{"compound": "TS2 for cleavage of the Ta–O bond of the Ta2O5 model cluster TaO(OH)2-OTaO(OH)2 by HF in water", "system": "no further explicit waters, etchant at 1 mol/L, a path on which the metal first binds the new group; at this point: Ta-O breaks", "method": "ωB97M-V/SMD//B3LYP-D4", "Wiberg bond index of the Ta–O bond to the leaving group": 0.04, "IAO atomic charge at the Ta centre [e]": 2.06, "IAO atomic charge on the departing O atom [e]": -0.79}